We ran r2SCAN+rVV10 on Ni(111) on LaScO3(100) (orthorhombic perovskite structure) and found that its interfacial spacing d is 1.68 Å. When Nb(110) on YAlO3(100) (orthorhombic perovskite structure) is calculated with r2SCAN+rVV10, the interfacial spacing d is 1.59 Å. We ran r2SCAN+rVV10 on Al(111)/RuO2(110) (rutile structure) and found that its interfacial spacing d is 0.63 Å. When Pt3Sn(111)/CaF2(111) (fluorite structure) is calculated with r2SCAN+rVV10, the interfacial spacing d is 2.55 Å. When CuPd(110)/HfSiO4(100) (zircon structure) is calculated with r2SCAN+rVV10, the interfacial spacing d is 1.84 Å. When Hf(0001) on HfSiO4(100) (zircon structure) is calculated with r2SCAN+rVV10, the interfacial spacing d is 1.57 Å. We ran r2SCAN+rVV10 on Mo(110)/Ni2B(101) (CuAl2 structure) and found that its interfacial spacing d is 1.79 Å. We ran r2SCAN+rVV10 on TiN(001)/LiTaO3(10−10) (lithium niobate structure) and found that its interfacial spacing d is 1.80 Å. When Au(111) on YF3(001) (β-YF3 structure) is calculated with r2SCAN+rVV10, the interfacial spacing d is 2.46 Å. We ran r2SCAN+rVV10 on Pt(111) on BaO-ended BaSnO3(001) (cubic perovskite structure) and found that its interfacial spacing d is 2.51 Å. We ran r2SCAN+rVV10 on RuAl(110)/IrSi(011) (MnP structure) and found that its interfacial spacing d is 1.77 Å. When Ag(001)/Cu2O(111) (cuprite structure) is calculated with r2SCAN+rVV10, the interfacial spacing d is 1.61 Å. We ran r2SCAN+rVV10 on Rh(001)/HfO2(−111) (baddeleyite structure) and found that its interfacial spacing d is 1.55 Å. When Zn(0001)/Li2O(110) (antifluorite structure) is calculated with r2SCAN+rVV10, the interfacial spacing d is 2.41 Å. When Ir(111)/Sr2TiO4(001) (K2NiF4 structure) is calculated with r2SCAN+rVV10 (remark: the interface didn't stay intact), the interfacial spacing d is 2.33 Å. When Ru(0001)/NiSi2(110) (fluorite structure) is calculated with r2SCAN+rVV10, the interfacial spacing d is 1.92 Å.